First-principles data

Formula; System; Method; Remark; Result
H3PO4-assisted Ge-Si hydrolysis step in aqueous etching of SiGe (modeled by the GeH2(SiH3)-SiH3 cluster); direct mechanism with no adduct intermediate, 3 additional explicit waters, etchant concentration 1 mol/L; ωB97M-V/SMD//B3LYP-D4; this method missed its lab check; "Gibbs energy of the reactant complex relative to the separated reactants (25 °C) 30.0 kJ/mol; Gibbs energy of the transition state relative to the separated reactants (Ge-O forms, Ge-Si breaks and H transfer, 25 °C) 207.1 kJ/mol; Gibbs energy of the product complex relative to the separated reactants (25 °C) 29.2 kJ/mol"
the aqueous cleavage of the Si-F bond of Si(OH)F2-F by OH⁻; 3 further explicit waters, etchant at 1 mol/L, associative path; ωB97M-V/SMD//B3LYP-D4; this method missed its lab check; "Gibbs energy of the reactant complex relative to the separated reactants (25 °C) -50.1 kJ/mol; Gibbs energy of the first transition state relative to the separated reactants (Si-O forms and 2 H transfers, 25 °C) 0.0 kJ/mol; Gibbs energy of the intermediate relative to the separated reactants (adduct, 25 °C) -77.2 kJ/mol; Gibbs energy of the second transition state relative to the separated reactants (Si-F breaks, 25 °C) -40.9 kJ/mol; Gibbs energy of the product complex relative to the separated reactants (25 °C) -60.5 kJ/mol"
aqueous cleavage of the B-N bond of B(OH)2-NHB(NH2)2 (a cluster model of boron nitride) by HF; 3 additional explicit water molecules, 1 M etchant, associative mechanism; ωB97M-V/C-PCM//B3LYP-D4; this method missed its lab check; "Gibbs energy of the reactant complex relative to the separated reactants (25 °C) 22.0 kJ/mol; Gibbs energy of the first transition state relative to the separated reactants (B-F forms, 25 °C) 70.4 kJ/mol; Gibbs energy of the intermediate relative to the separated reactants (adduct, 25 °C) -3.2 kJ/mol; Gibbs energy of the second transition state relative to the separated reactants (B-N breaks, 25 °C) 14.8 kJ/mol; Gibbs energy of the product complex relative to the separated reactants (25 °C) -9.9 kJ/mol"
the aqueous oxidation of the Ge-H bond of GeH(SiH3)2-H (a cluster model of SiGe) by peracetic acid; 3 further explicit waters, etchant at 1 mol/L, one-step oxidation; ωB97M-V/C-PCM//B3LYP-D4; this method missed its lab check; "Gibbs energy of the reactant complex relative to the separated reactants (25 °C) 37.5 kJ/mol; Gibbs energy of the product complex relative to the separated reactants (25 °C) -323.8 kJ/mol"
breaking of the Si-O bond in a cluster model of SiO2, Si(OSiH3)3-OH, on reaction with H2PO4⁻ in the aqueous phase; 3 additional explicit water molecules, 1 M etchant, associative mechanism; LC-ωPBE-D3(BJ)/SMD//B3LYP-D4; this method missed its lab check; "Gibbs energy of the reactant complex relative to the separated reactants (25 °C) 12.1 kJ/mol; Gibbs energy of the first transition state relative to the separated reactants (Si-O forms, 25 °C) 46.1 kJ/mol; Gibbs energy of the intermediate relative to the separated reactants (adduct, 25 °C) 34.1 kJ/mol; Gibbs energy of the second transition state relative to the separated reactants (Si-O breaks and H transfer, 25 °C) 46.7 kJ/mol; Gibbs energy of the product complex relative to the separated reactants (25 °C) 8.0 kJ/mol"
Si–O bond cleavage in Si(OSiH3)(OH)2-OSiH3 (a cluster model of SiO2) by HF in aqueous solution; 3 additional explicit water molecules, 1 M etchant, associative mechanism; PBE0-D3(BJ)/SMD//B3LYP-D4; this method missed its lab check; "Gibbs energy of the reactant complex relative to the separated reactants (25 °C) 12.6 kJ/mol; Gibbs energy of the first transition state relative to the separated reactants (Si-F forms and 2 H transfers, 25 °C) 57.4 kJ/mol; Gibbs energy of the first intermediate relative to the separated reactants (adduct, 25 °C) 44.3 kJ/mol; Gibbs energy of the second intermediate relative to the separated reactants (adduct, 25 °C) 45.6 kJ/mol; Gibbs energy of the third transition state relative to the separated reactants (Si-O breaks, 25 °C) 50.0 kJ/mol; Gibbs energy of the product complex relative to the separated reactants (25 °C) 10.9 kJ/mol"
aqueous etch step in which acetic acid breaks the Ga-As bond of the GaAs model cluster Ga(OH)2(H2O)-AsH2; pathway with the entering group first bound to the metal, at 1 M etchant with 3 more explicit waters; r²SCAN-D4/SMD//B3LYP-D4; "this method missed its lab check; includes the metal's uptake of water; the metal may hold too few waters"; "Gibbs energy of the reactant complex relative to the separated reactants (25 °C) -18.9 kJ/mol; Gibbs energy of the first transition state relative to the separated reactants (3 H transfers, 25 °C) 63.7 kJ/mol; Gibbs energy of the first intermediate relative to the separated reactants (with the bond whole and no new group other than water on the metal, 25 °C) 19.6 kJ/mol; Gibbs energy of the second transition state relative to the separated reactants (Ga-O forms and H transfer, 25 °C) 18.6 kJ/mol; Gibbs energy of the second intermediate relative to the separated reactants (with the bond whole and a new group other than water on the metal, 25 °C) 1.0 kJ/mol; Gibbs energy of the product complex relative to the separated reactants (25 °C) -8.7 kJ/mol"
Ti–O bond cleavage in Ti(OH)3-OTi(OH)3 (a cluster model of TiO2) by NH3 in aqueous solution; pathway with the entering group first bound to the metal, at 1 M etchant with 3 more explicit waters; PBE0-D3(BJ)/SMD//B3LYP-D4; "this method missed its lab check; includes the metal's uptake of water; the metal may hold too few waters; forms with a further bridge, which can be much lower, were left out"; "Gibbs energy of the reactant complex relative to the separated reactants (25 °C) -19.7 kJ/mol; Gibbs energy of the first transition state relative to the separated reactants (Ti-N forms, 25 °C) 27.9 kJ/mol; Gibbs energy of the first intermediate relative to the separated reactants (with the bond whole and a new group other than water on the metal, 25 °C) 1.7 kJ/mol; Gibbs energy of the second transition state relative to the separated reactants (H transfer, 25 °C) 36.0 kJ/mol; Gibbs energy of the second intermediate relative to the separated reactants (with the bond whole and a new group other than water on the metal, 25 °C) 23.1 kJ/mol; Gibbs energy of the third transition state relative to the separated reactants (Ti-O breaks, 25 °C) 48.1 kJ/mol"
the aqueous cleavage of the In-N bond of In(OH)F(H2O)-NHIn(OH)2(H2O) (a cluster model of InN) by F⁻; 3 further explicit waters, etchant at 1 mol/L, a path on which the metal first binds the new group; r²SCAN-D4/SMD//B3LYP-D4; "this method missed its lab check; includes the metal's uptake of water; the metal may hold too few waters; forms with a further bridge, which can be much lower, were left out"; "Gibbs energy of the reactant complex relative to the separated reactants (25 °C) -25.0 kJ/mol; Gibbs energy of the first transition state relative to the separated reactants (In-F forms, 25 °C) 0.4 kJ/mol; Gibbs energy of the intermediate relative to the separated reactants (with the bond whole and a new group other than water on the metal, 25 °C) -38.4 kJ/mol; Gibbs energy of the second transition state relative to the separated reactants (In-N breaks, 25 °C) 23.2 kJ/mol; Gibbs energy of the product complex relative to the separated reactants (25 °C) -37.3 kJ/mol"
the aqueous cleavage of the Si-O bond of Si-OH at a corner of the cube Si8O12, whose other corners bear H (a cluster model of SiO2) by HF2⁻; 3 further explicit waters, etchant at 1 mol/L, associative path; ωB97M-V/SMD//B3LYP-D4; this method missed its lab check; "Gibbs energy of the reactant complex relative to the separated reactants (25 °C) 16.4 kJ/mol; Gibbs energy of the intermediate relative to the separated reactants (adduct, 25 °C) 2.3 kJ/mol; Gibbs energy of the second transition state relative to the separated reactants (Si-O breaks, 25 °C) 54.1 kJ/mol; Gibbs energy of the product complex relative to the separated reactants (25 °C) -32.8 kJ/mol"
the aqueous oxidation of the Si-Ge bond of SiH(SiH3)2-GeH3 (a cluster model of SiGe) by peracetic acid; 3 further explicit waters, etchant at 1 mol/L, one-step oxidation; PBE0-D3(BJ)/SMD//B3LYP-D4; this method missed its lab check; "Gibbs energy of the reactant complex relative to the separated reactants (25 °C) 20.7 kJ/mol; Gibbs energy of the transition state relative to the separated reactants (Si-O forms, Ge-O forms, Si-Ge breaks, O-O breaks and 2 H transfers, 25 °C) 114.1 kJ/mol; Gibbs energy of the product complex relative to the separated reactants (25 °C) -370.3 kJ/mol"
Si-O acid hydrolysis of Si(OSiH3)2(NH2)-OSiH3 (SiON cluster model) by H3O⁺(aq); 3 additional explicit water molecules, 1 M etchant, associative mechanism; PBE0-D3(BJ)/SMD//B3LYP-D4; this method missed its lab check; "Gibbs energy of the reactant complex relative to the separated reactants (25 °C) 1.2 kJ/mol; Gibbs energy of the first transition state relative to the separated reactants (Si-O forms, 25 °C) 22.0 kJ/mol; Gibbs energy of the first intermediate relative to the separated reactants (adduct, 25 °C) 5.9 kJ/mol; Gibbs energy of the second transition state relative to the separated reactants (H transfer, 25 °C) 11.9 kJ/mol; Gibbs energy of the second intermediate relative to the separated reactants (adduct, 25 °C) 8.2 kJ/mol; Gibbs energy of the third intermediate relative to the separated reactants (adduct, 25 °C) 17.0 kJ/mol"
the aqueous cleavage of the B-O bond of B(OH)2-OSi(OH)3 (a cluster model of borosilicate glass) by HF2⁻ with NH4⁺; 3 further explicit waters, etchant at 1 mol/L, its parts already together, associative path; ωB97M-V/SMD//B3LYP-D4; this method missed its lab check; "Gibbs energy of the reactant complex relative to the separated reactants (25 °C) 20.2 kJ/mol; Gibbs energy of the first transition state relative to the separated reactants (B-F forms, 25 °C) 39.7 kJ/mol; Gibbs energy of the first intermediate relative to the separated reactants (adduct, 25 °C) 16.6 kJ/mol; Gibbs energy of the second transition state relative to the separated reactants (2 H transfers, 25 °C) 28.3 kJ/mol; Gibbs energy of the second intermediate relative to the separated reactants (adduct, 25 °C) 22.7 kJ/mol; Gibbs energy of the third transition state relative to the separated reactants (B-O breaks, 25 °C) 38.5 kJ/mol"
aqueous cleavage of the Si-C bond of SiF-CH2 at a corner of the cage Si4(CH2)6, whose other corners bear H (a cluster model of SiC) by OH⁻; 3 additional explicit water molecules, 1 M etchant, associative mechanism; ωB97M-V/C-PCM//B3LYP-D4; this method missed its lab check; "Gibbs energy of the reactant complex relative to the separated reactants (25 °C) 46.8 kJ/mol; Gibbs energy of the first transition state relative to the separated reactants (Si-O forms, 25 °C) 78.6 kJ/mol; Gibbs energy of the intermediate relative to the separated reactants (adduct, 25 °C) 49.6 kJ/mol; Gibbs energy of the second transition state relative to the separated reactants (Si-C breaks and H transfer, 25 °C) 110.3 kJ/mol; Gibbs energy of the product complex relative to the separated reactants (25 °C) -76.9 kJ/mol"
the aqueous cleavage of the Si-O bond of Si(OCH3)2(CH2OC(O)(C(CH3)(=CH2)))-OCH3 by acid hydrolysis with H3O⁺; 3 further explicit waters, etchant at 1 mol/L, associative path; PBE0-D3(BJ)/SMD//B3LYP-D4; "this method missed its lab check; probably too high, as the hydronium must stay beside the bond"; "Gibbs energy of the reactant complex relative to the separated reactants (25 °C) 6.7 kJ/mol; Gibbs energy of the first transition state relative to the separated reactants (Si-O forms and H transfer, 25 °C) 66.8 kJ/mol; Gibbs energy of the first intermediate relative to the separated reactants (adduct, 25 °C) 57.0 kJ/mol; Gibbs energy of the second intermediate relative to the separated reactants (adduct, 25 °C) 54.9 kJ/mol; Gibbs energy of the second transition state relative to the separated reactants (Si-O breaks and H transfer, 25 °C) 63.2 kJ/mol; Gibbs energy of the product complex relative to the separated reactants (25 °C) 3.3 kJ/mol"
HF attack on Si(OH)2F-CH2SiH3 (a cluster representing SiC or SiCO) in water leading to Si–C cleavage; direct mechanism with no adduct intermediate, 3 additional explicit waters, etchant concentration 1 mol/L; r²SCAN-D4/SMD//B3LYP-D4; this method missed its lab check; "Gibbs energy of the reactant complex relative to the separated reactants (25 °C) 12.3 kJ/mol; Gibbs energy of the transition state relative to the separated reactants (Si-F forms, Si-C breaks and 3 H transfers, 25 °C) 138.7 kJ/mol; Gibbs energy of the product complex relative to the separated reactants (25 °C) -77.3 kJ/mol"
Si–O bond cleavage in SiF3-OSiH3 (a cluster model of SiO2) by HCl in aqueous solution; 1 M pre-complexed etchant, +3 explicit H2O, associative route; DLPNO-CCSD(T)/CBS//B3LYP-D4 plus ωB97M-V/SMD solvation; this method missed its lab check; "Gibbs energy of the reactant complex relative to the separated reactants (25 °C) 25.7 kJ/mol; Gibbs energy of the first transition state relative to the separated reactants (Si-O forms, 25 °C) 46.1 kJ/mol; Gibbs energy of the first intermediate relative to the separated reactants (adduct, 25 °C) 37.3 kJ/mol; Gibbs energy of the second transition state relative to the separated reactants (H transfer, 25 °C) 70.2 kJ/mol; Gibbs energy of the second intermediate relative to the separated reactants (adduct, 25 °C) 47.9 kJ/mol; Gibbs energy of the third transition state relative to the separated reactants (Si-Cl forms and 2 H transfers, 25 °C) 78.2 kJ/mol"
H3O⁺-assisted hydrolysis of In(OH)F(H2O)–OIn(OH)2(H2O) (a cluster mimicking In2O3) at the In–O bond in water; hydrolysis in 1 M etchant with 3 extra explicit solvent waters; ωB97M-V/SMD//B3LYP-D4; "this method missed its lab check; includes the metal's uptake of water; the metal may hold too few waters; forms with a further bridge, which can be much lower, were left out"; "Gibbs energy of the reactant complex relative to the separated reactants (25 °C) -80.2 kJ/mol; Gibbs energy of the transition state relative to the separated reactants (In-O breaks, 25 °C) -21.4 kJ/mol; Gibbs energy of the product complex relative to the separated reactants (25 °C) -40.0 kJ/mol"
aqueous cleavage of the Sn-O bond of Sn(CH3)(OH)2-OSn(OH)2CH3 (a cluster model of a tin-oxo resist) by HF2⁻ with NH4⁺; 1 M pre-complexed etchant, +3 explicit H2O, new metal-ligand bond forms first; ωB97M-V/SMD//B3LYP-D4; "this method missed its lab check; includes the metal's uptake of water; the metal may hold too few waters; forms with a further bridge, which can be much lower, were left out"; "Gibbs energy of the reactant complex relative to the separated reactants (25 °C) 0.1 kJ/mol; Gibbs energy of the first transition state relative to the separated reactants (Sn-F forms, 25 °C) 4.4 kJ/mol; Gibbs energy of the first intermediate relative to the separated reactants (with the bond whole and a new group other than water on the metal, 25 °C) -38.1 kJ/mol; Gibbs energy of the second transition state relative to the separated reactants (Sn-F forms, 25 °C) 2.4 kJ/mol; Gibbs energy of the second intermediate relative to the separated reactants (with the bond whole and a new group other than water on the metal, 25 °C) -34.8 kJ/mol; Gibbs energy of the third transition state relative to the separated reactants (2 H transfers, 25 °C) -8.2 kJ/mol"
Y–O bond cleavage in YCl2(H2O)-OY(OH)2(H2O) (a cluster model of Y2O3) by HF together with H3O⁺ in aqueous solution; 1 M pre-complexed etchant, +3 explicit H2O, new metal-ligand bond forms first; PBE0-D3(BJ)/SMD//B3LYP-D4; "this method missed its lab check; includes the metal's uptake of water; the metal may hold too few waters; forms with a further bridge, which can be much lower, were left out"; "Gibbs energy of the reactant complex relative to the separated reactants (25 °C) -167.1 kJ/mol; Gibbs energy of the first transition state relative to the separated reactants (Y-F forms, 25 °C) -145.8 kJ/mol; Gibbs energy of the intermediate relative to the separated reactants (with the bond whole and a new group other than water on the metal, 25 °C) -195.5 kJ/mol; Gibbs energy of the second transition state relative to the separated reactants (Y-O breaks, 25 °C) -146.7 kJ/mol; Gibbs energy of the product complex relative to the separated reactants (25 °C) -159.9 kJ/mol"
reaction in which H2O2 oxidises the Ge–Ge bond of the germanium model fragment Ge(GeH3)2F-GeH3 in an aqueous medium; 3 more waters included explicitly, 1 mol dm⁻³ etchant, oxidation proceeds stepwise; r²SCAN-D4/SMD//B3LYP-D4; this method missed its lab check; "Gibbs energy of the reactant complex relative to the separated reactants (25 °C) 24.7 kJ/mol; Gibbs energy of the intermediate relative to the separated reactants (adduct, 25 °C) 60.6 kJ/mol; Gibbs energy of the second transition state relative to the separated reactants (Ge-O forms, Ge-Ge breaks and O-O breaks, 25 °C) 88.5 kJ/mol; Gibbs energy of the product complex relative to the separated reactants (25 °C) -343.2 kJ/mol"
Si-N cleavage reaction in silicon nitride wet etching by aqueous HF2⁻ (model cluster Si(OH)3-NHSiF3); 3 additional explicit water molecules, 1 M etchant, associative mechanism; LC-ωPBE-D3(BJ)/SMD//B3LYP-D4; this method missed its lab check; "Gibbs energy of the reactant complex relative to the separated reactants (25 °C) 9.3 kJ/mol; Gibbs energy of the first transition state relative to the separated reactants (Si-F forms and H transfer, 25 °C) 78.2 kJ/mol; Gibbs energy of the first intermediate relative to the separated reactants (adduct, 25 °C) 17.9 kJ/mol; Gibbs energy of the second transition state relative to the separated reactants (2 H transfers, 25 °C) 30.6 kJ/mol; Gibbs energy of the second intermediate relative to the separated reactants (adduct, 25 °C) 19.4 kJ/mol; Gibbs energy of the third transition state relative to the separated reactants (2 H transfers, 25 °C) 48.7 kJ/mol"
the aqueous oxidation of the Ge-H bond of GeH(SiH3)(OH)-H (a cluster model of SiGe) by peracetic acid; 3 further explicit waters, etchant at 1 mol/L, one-step oxidation; LC-ωPBE-D3(BJ)/SMD//B3LYP-D4; this method missed its lab check; "Gibbs energy of the reactant complex relative to the separated reactants (25 °C) 21.4 kJ/mol; Gibbs energy of the transition state relative to the separated reactants (Ge-O forms, H-O forms, Ge-H breaks and O-O breaks, 25 °C) 144.2 kJ/mol; Gibbs energy of the product complex relative to the separated reactants (25 °C) -365.5 kJ/mol"
silicon nitride wet-etch step in which aqueous F⁻ with NH4⁺ breaks the Si-N bond of the model cluster Si(NH2)3-NH2; 1 M pre-complexed etchant, +3 explicit H2O, associative route; PBE0-D3(BJ)/SMD//B3LYP-D4; this method missed its lab check; "Gibbs energy of the reactant complex relative to the separated reactants (25 °C) 10.5 kJ/mol; Gibbs energy of the first transition state relative to the separated reactants (Si-F forms, 25 °C) 41.2 kJ/mol; Gibbs energy of the first intermediate relative to the separated reactants (adduct, 25 °C) -15.6 kJ/mol; Gibbs energy of the second intermediate relative to the separated reactants (adduct, 25 °C) -14.5 kJ/mol; Gibbs energy of the second transition state relative to the separated reactants (Si-N breaks, 25 °C) 3.5 kJ/mol; Gibbs energy of the product complex relative to the separated reactants (25 °C) -52.5 kJ/mol"
aqueous cleavage of the Si-O bond of Si(OH)2-O in the ring Si(OH)2O(Si(OH)2O)2 (a cluster model of strained SiO2) by HF; 3 additional explicit water molecules, 1 M etchant, associative mechanism; LC-ωPBE-D3(BJ)/SMD//B3LYP-D4; this method missed its lab check; "Gibbs energy of the reactant complex relative to the separated reactants (25 °C) 10.8 kJ/mol; Gibbs energy of the first transition state relative to the separated reactants (Si-F forms and H transfer, 25 °C) 50.1 kJ/mol; Gibbs energy of the intermediate relative to the separated reactants (adduct, 25 °C) 38.4 kJ/mol; Gibbs energy of the second transition state relative to the separated reactants (Si-O breaks and H transfer, 25 °C) 44.3 kJ/mol; Gibbs energy of the product complex relative to the separated reactants (25 °C) 4.7 kJ/mol"
Si–O bond cleavage in Si(OH)3-OSiH3 (a cluster model of SiO2) by HF in aqueous solution; 4 additional explicit water molecules, 1 M etchant, associative mechanism; ωB97M-V/SMD//B3LYP-D4; this method missed its lab check; "Gibbs energy of the reactant complex relative to the separated reactants (25 °C) 19.9 kJ/mol; Gibbs energy of the first transition state relative to the separated reactants (Si-F forms, 25 °C) 58.1 kJ/mol; Gibbs energy of the first intermediate relative to the separated reactants (adduct, 25 °C) 41.4 kJ/mol; Gibbs energy of the second intermediate relative to the separated reactants (adduct, 25 °C) 39.6 kJ/mol; Gibbs energy of the product complex relative to the separated reactants (25 °C) 12.5 kJ/mol"
breaking of the Zr-O bond in a cluster model of ZrO2, ZrF3-OZr(OH)3, on reaction with HF2⁻ in the aqueous phase; pathway with the entering group first bound to the metal, at 1 M etchant with 3 more explicit waters; ωB97M-V/C-PCM//B3LYP-D4; "this method missed its lab check; includes the metal's uptake of water; the metal may hold too few waters; forms with a further bridge, which can be much lower, were left out"; "Gibbs energy of the reactant complex relative to the separated reactants (25 °C) -118.9 kJ/mol; Gibbs energy of the first transition state relative to the separated reactants (Zr-F forms and H transfer, 25 °C) -115.3 kJ/mol; Gibbs energy of the first intermediate relative to the separated reactants (with the bond whole and a new group other than water on the metal, 25 °C) -194.5 kJ/mol; Gibbs energy of the second transition state relative to the separated reactants (Zr-F forms and H transfer, 25 °C) -143.8 kJ/mol; Gibbs energy of the second intermediate relative to the separated reactants (with the bond whole and a new group other than water on the metal, 25 °C) -222.6 kJ/mol; Gibbs energy of the third transition state relative to the separated reactants (2 H transfers, 25 °C) -189.6 kJ/mol"
the aqueous cleavage of the Si-O bond of SiF3-OB(OH)3⁻ (a cluster model of borosilicate glass) by acid hydrolysis with H3O⁺; 3 further explicit waters, etchant at 1 mol/L, associative path; LC-ωPBE-D3(BJ)/SMD//B3LYP-D4; this method missed its lab check; "Gibbs energy of the reactant complex relative to the separated reactants (25 °C) -2.9 kJ/mol; Gibbs energy of the first transition state relative to the separated reactants (Si-O forms, 25 °C) 19.8 kJ/mol; Gibbs energy of the first intermediate relative to the separated reactants (adduct, 25 °C) 10.6 kJ/mol; Gibbs energy of the second transition state relative to the separated reactants (H transfer, 25 °C) 21.0 kJ/mol; Gibbs energy of the second intermediate relative to the separated reactants (adduct, 25 °C) 10.4 kJ/mol; Gibbs energy of the third transition state relative to the separated reactants (H transfer, 25 °C) 13.3 kJ/mol"
Ge–Si bond oxidation in Ge(SiH3)(OH)2-SiH3 (SiGe model cluster) by aqueous HO2⁻; 1 further explicit water, etchant at 1 mol/L, multistep oxidation; ωB97M-V/C-PCM//B3LYP-D4; "this method missed its lab check; with so few waters the separated reactants lie too high, so the etchant seems too reactive"; "Gibbs energy of the reactant complex relative to the separated reactants (25 °C) -7.0 kJ/mol; Gibbs energy of the first transition state relative to the separated reactants (Si-O forms, 25 °C) -2.7 kJ/mol; Gibbs energy of the first intermediate relative to the separated reactants (with the bond whole, 25 °C) -39.1 kJ/mol; Gibbs energy of the second intermediate relative to the separated reactants (with the bond broken and nothing in its place, 25 °C) -56.2 kJ/mol; Gibbs energy of the third transition state relative to the separated reactants (Ge-O forms and O-O breaks, 25 °C) -12.0 kJ/mol; Gibbs energy of the product complex relative to the separated reactants (25 °C) -478.5 kJ/mol"
Ga–P bond cleavage in GaCl2(H2O)-PH2 (a cluster model of GaP) by HBr in aqueous solution; 1 M pre-complexed etchant, +3 explicit H2O, new metal-ligand bond forms first; LC-ωPBE-D3(BJ)/SMD//B3LYP-D4; "this method missed its lab check; includes the metal's uptake of water; the metal may hold too few waters"; "Gibbs energy of the reactant complex relative to the separated reactants (25 °C) 9.0 kJ/mol; Gibbs energy of the first transition state relative to the separated reactants (H transfer, 25 °C) 26.6 kJ/mol; Gibbs energy of the first intermediate relative to the separated reactants (with the bond whole and no new group other than water on the metal, 25 °C) -8.1 kJ/mol; Gibbs energy of the second transition state relative to the separated reactants (Ga-Br forms, 25 °C) 5.0 kJ/mol; Gibbs energy of the second intermediate relative to the separated reactants (with the bond whole and a new group other than water on the metal, 25 °C) -18.1 kJ/mol; Gibbs energy of the product complex relative to the separated reactants (25 °C) -33.5 kJ/mol"
the aqueous cleavage of the B-O bond of B(OH)2-OSi(OH)3 (a cluster model of borosilicate glass) by F⁻; 3 further explicit waters, etchant at 1 mol/L, associative path; ωB97M-V/SMD//B3LYP-D4; this method missed its lab check; "Gibbs energy of the reactant complex relative to the separated reactants (25 °C) 9.4 kJ/mol; Gibbs energy of the first transition state relative to the separated reactants (B-F forms, 25 °C) 29.6 kJ/mol; Gibbs energy of the intermediate relative to the separated reactants (adduct, 25 °C) -0.3 kJ/mol; Gibbs energy of the second transition state relative to the separated reactants (B-O breaks, 25 °C) 63.3 kJ/mol; Gibbs energy of the product complex relative to the separated reactants (25 °C) 9.0 kJ/mol"
the aqueous cleavage of the Si-O bond of SiF3-OSi(OH)3 (a cluster model of SiO2) by two HF; 3 further explicit waters, etchant at 1 mol/L, its parts already together, associative path; PBE0-D3(BJ)/SMD//B3LYP-D4; this method missed its lab check; "Gibbs energy of the reactant complex relative to the separated reactants (25 °C) 17.8 kJ/mol; Gibbs energy of the first transition state relative to the separated reactants (Si-F forms and H transfer, 25 °C) 36.4 kJ/mol; Gibbs energy of the first intermediate relative to the separated reactants (adduct, 25 °C) 0.8 kJ/mol; Gibbs energy of the second transition state relative to the separated reactants (Si-F forms and H transfer, 25 °C) 40.8 kJ/mol; Gibbs energy of the second intermediate relative to the separated reactants (adduct, 25 °C) 13.5 kJ/mol; Gibbs energy of the third transition state relative to the separated reactants (H transfer, 25 °C) 18.9 kJ/mol"